DFT results

At the r²SCAN+rVV10 level, a W (110)/CaF₂ (110) (fluorite type) stack shows a metal–substrate distance of 2.29 Å.
At the r²SCAN+rVV10 level, CaMg₂As₂ (0001) [P3̄m1] covered by ZnAs (001) [Pbca] shows an ideal work of separation of 0.839 J/m2, a minimum interfacial distance of 2.51 Å and an interfacial dipole energy of 1.53 eV.
At the r²SCAN+rVV10 level, I4/mmm Hf3Te2(001) on R-3c Zr3O(10-11) shows an ideal work of separation of 1.45 J/m2, a minimum interfacial distance of 2.70 Å and a Φ(film) − Φ(substrate) of 0.856 eV.
According to r²SCAN+rVV10 with HSE06 band edges, PbSe (100) [Fm3̄m] covered by Ca₄Sb₂O (001) [I4/mmm] has a valence-band edge of the film above that of the substrate of 0.0987 eV and a conduction-band edge of the film above that of the substrate of 1.15 eV.
At the r²SCAN+rVV10 level, SrSn (010) [Cmcm] covered by Mo₃B₂ (100) [P4/mbm] shows an ideal work of separation of 1.99 J/m2, a minimum interfacial distance of 2.73 Å and a Φ(film) − Φ(substrate) of 2.46 eV.
According to r2SCAN, the TaY–amorphous ZrO₂ interface (remark: a learned potential made the glass) has a work function of the separated electrode of 3.06 eV and an unrelaxed work of separation of 4.17 J/m2.
At the r2SCAN level, the Al/BAs (110) interface shows an interfacial energy σ of 0.954 J/m2.
According to r²SCAN+rVV10 with HSE06 band edges, Pnnm OsAs2(101) on F-43m InAs(100) has a valence-band edge of the film above that of the substrate of 0.205 eV and a conduction-band edge of the film above that of the substrate of 1.17 eV.
At the r²SCAN+rVV10 with HSE06 band edges level, PbSe (110) [Fm3̄m] covered by Sr₂SnS₄ (100) [Ama2] shows a valence-band edge of the film above that of the substrate of -1.87 eV and a conduction-band edge of the film above that of the substrate of 1.41 eV.
According to r²SCAN+rVV10, W (110) [Im3̄m] covered by Fe (110) [Im3̄m] has an ideal work of separation of 5.70 J/m2, a minimum interfacial distance of 2.57 Å and a Φ(film) − Φ(substrate) of 0.188 eV.
According to r²SCAN+rVV10, Ge₂As₂Te₅ (0001) [P3̄m1] covered by BaAl₂O₄ (0001) [P6₃22] has an ideal work of separation of 0.363 J/m2, a minimum interfacial distance of 2.93 Å and an interfacial dipole energy of 0.726 eV.
At the r²SCAN+rVV10 level, P63/mmc Hf(10-11) on C2/c SrGa4O7(110), fit 3 shows a minimum interfacial distance of 2.00 Å and an interfacial dipole energy of 1.02 eV.
According to r2SCAN, the Al₃In–amorphous ZrO₂ interface (remark: a learned potential made the glass) has a work function of the separated electrode of 4.11 eV and an unrelaxed work of separation of 1.90 J/m2.
According to r2SCAN, Nb₂GaC MAX phase has a total magnetic moment per atom of 0.00 μ_B/atom.
At the r²SCAN+rVV10 level, Fm-3m CaO(100) on Pnma SrY2O4(001) shows an ideal work of separation of 1.20 J/m2, a minimum interfacial distance of 2.40 Å and an interfacial dipole energy of -0.892 eV.
According to r²SCAN+rVV10, I4/mmm Pt2Si(101) on P21/c La2SiO5(100) has a minimum interfacial distance of 1.71 Å and an interfacial dipole energy of 2.19 eV.
According to r²SCAN+rVV10, Mg (101̄0) [P6₃/mmc] covered by HfB₁₂ (100) [Fm3̄m] has an ideal work of separation of 2.78 J/m2, a minimum interfacial distance of 2.19 Å and a Φ(film) − Φ(substrate) of 1.23 eV.
At the r²SCAN+rVV10 level, BiVO₄ (111̄) [C2/c] covered by Se (101̄0) [P3₁21], lattice match 2 shows an ideal work of separation of 0.320 J/m2, a minimum interfacial distance of 3.00 Å and an interfacial dipole energy of -0.138 eV.
At the r²SCAN+rVV10 with HSE06 band edges level, NdHg (110) [Pm3̄m]/FeSi (110) [P2₁3] (remark: this method failed a lab check: a barrier's change between two metals on one substrate; 4f levels left out) shows a barrier height ΦBn of 0.797 eV and a barrier height ΦBp of 0.659 eV.
According to r²SCAN+rVV10, TaON (111̄) [P2₁/c] covered by Ag₂GeS₃ (110) [Cmc2₁] has an ideal work of separation of 0.994 J/m2, a minimum interfacial distance of 1.81 Å and an interfacial dipole energy of 0.0557 eV.
According to r²SCAN+rVV10, Ba₅Ta₄O₁₅ (0001) [P3̄m1] covered by HfTe₂ (0001) [P3̄m1] (remark: this method failed a lab check: work of separation) has an ideal work of separation of 0.318 J/m2.
According to r²SCAN+rVV10, K₂Pt (110) [Fm3̄m] covered by AgCl (100) [Fm3̄m], lattice match 3 has an ideal work of separation of 0.840 J/m2, a minimum interfacial distance of 2.64 Å and an interfacial dipole energy of 1.57 eV.
According to r²SCAN+rVV10 with HSE06 band edges, LiO (112̄0) [P6₃/mmc] covered by SiGe (110) [F4̄3m] has a valence-band edge of the film above that of the substrate of 3.42 eV and a conduction-band edge of the film above that of the substrate of 0.0632 eV.
According to a dielectric-dependent hybrid with spin–orbit coupling, the PbSnO₃/SrZrO₃ interface on SrZr₀.₂₅Sn₀.₇₅O₃(001) has a valence-band edge of the first layer above that of the second layer of 1.10 eV, a theoretical band gap of the first layer of 3.00 eV and a theoretical band gap of the second layer of 5.91 eV.
At the r²SCAN+rVV10 with HSE06 band edges level, 1L antimonene on a Pd (111) electrode (remark: the sheet didn't stay whole; this method failed a lab check: a barrier's change between two contacts, against spectra) shows a barrier height ΦBn of 1.01 eV and a barrier height ΦBp of 0.461 eV.
At the r²SCAN+rVV10 level, MgO (100) [Fm3̄m] covered by FeAs₂ (101) [Pnnm] shows an ideal work of separation of 0.648 J/m2, a minimum interfacial distance of 2.76 Å and an interfacial dipole energy of 1.32 eV.
According to r²SCAN+rVV10 with HSE06 band edges, BeS (110) [F4̄3m] covered by SiC₂N₄ (110) [Pn3̄m] has a valence-band edge of the film above that of the substrate of -0.187 eV and a conduction-band edge of the film above that of the substrate of 1.30 eV.
At the r²SCAN+rVV10 level, BaWO₄ (001) [I4₁/a] covered by PtSb (101̄0) [P6₃/mmc] shows a minimum interfacial distance of 2.79 Å and an interfacial dipole energy of 0.170 eV.
At the r²SCAN+rVV10 with HSE06 band edges level, PrOCl (001) [P4/nmm] covered by WSe₂ (0001) [P6₃/mmc] (remark: 4f levels left out) shows a valence-band edge of the film above that of the substrate of 2.74 eV and a conduction-band edge of the film above that of the substrate of -1.74 eV.
At the r2SCAN level, thortveitite-type Ca₂As₂O₇ in C2/m shows an average volume per atom of 14.4 Å^3/atom.
According to r²SCAN+rVV10 with HSE06 band edges, F-43m BeSe(110) on P21/m PbTi3O7(001), fit 4 has a valence-band edge of the film above that of the substrate of 1.60 eV and a conduction-band edge of the film above that of the substrate of 1.65 eV.
According to r²SCAN with HSE06 band edges, the ZrGe₂/Si (110) interface has a barrier height ΦBn of 0.408 eV and a barrier height ΦBp of 0.711 eV.